Computed values

AM05 run on Zr₂Ti₅C₃N₄ [R3m], +2.4% biaxial strain in the (0001) plane finished: near-Fermi-level density of states (DOS, window half-width ≈ 0.4 eV) = 0.330 states/eV per atom
rev-vdW-DF2 run on Sn₃Si₅C₆Ge₂ [P3m1], -0.8% biaxial strain in the (0001) plane finished: near-Fermi-level density of states (DOS, window half-width ≈ 0.4 eV) = 0.169 states/eV per atom, strain energy per atom = 1.785 meV atom⁻¹, average in-plane stress (tensile positive) = -2.393 GPa
WC run on Hf3Ta5N8 [Amm2] finished: near-Fermi-level density of states (DOS, window half-width ≈ 0.4 eV) = 0.324 states/eV per atom
DFT-r2SCAN run on Hf₃V₄N₇ [C2/m] finished: near-Fermi-level density of states (DOS, window half-width ≈ 0.4 eV) = 0.289 states/eV per atom
DFT-r2SCAN run on Ba₃MnSb₂O₆ [P3̄m1] finished: near-Fermi-level density of states (DOS, window half-width ≈ 0.4 eV) = 0.187 states/eV per atom, degree of spin polarisation around E_F = 22.16 %, highest spin magnetic moment among all atomic sites = 4.383 μB
DFT-HSE06 run on Mn2PtAl3 [Pmmm], spins up-down-up-down finished: near-Fermi-level density of states (DOS, window half-width ≈ 0.4 eV) = 0.306 states/eV per atom, highest spin magnetic moment among all atomic sites = 3.336 μB
GAM run on TiNbRh₂Cu [Ama2], on the lattice of TiNbCo2Cu finished: near-Fermi-level density of states (DOS, window half-width ≈ 0.4 eV) = 0.784 states/eV per atom
r2SCAN-L run on Ir3RuO8 [Immm], +1% uniaxial strain along [100] finished: near-Fermi-level density of states (DOS, window half-width ≈ 0.4 eV) = 0.484 states/eV per atom